{"formula": "gaseous PMe2(NCO)", "case": "name: (isocyanato)dimethylphosphine", "xc": "ωB97M-V//ωB97X-D3(BJ)", "remark": "not checked against measurements; spin-contaminated; the ion is at best metastable", "anion VDE (anion is a weakly bound complex of fragments) [eV]": 3.92}